First-principles data

Formula; Space group; Case; Functional; Remark; Result
Br₃Cl₃Cs₂Pb₂; Fmmm, no. 69; -; MACE-MPA-0+D3(BJ) (machine-learned potential); -; "Hill shear modulus 9.59 GPa; isotropic Young's modulus in the Voigt–Reuss–Hill (VRH) scheme 25.17 GPa; highest phonon frequency at q = 0 for the cell used in the calculation 242.1 1/cm; Poisson's ratio (Hill) 0.312; polycrystalline longitudinal elastic wave velocity v_l 2.847 km/s; transverse sound velocity v_t of the polycrystalline aggregate 1.486 km/s"
AgPbSn; Fmmm, no. 69; -; DFT (LDA); -; computed bandgap energy 0.00 eV
ReAg2Cl6; R-3; neutral Ag-on-Re antisite, 36-atom cell; rVV10; not the ground state; "avg. 1NN radial relaxation around the defect (+ outward, − inward) 0.336 Å; largest atomic shift in the host crystal 0.968 Å"
Si₄TiZr; Amm2, no. 38; As_Si (site 4 of 4), sublattice concentration 1/20; DFT (r2SCAN); -; substitution energy E_sub 0.24 eV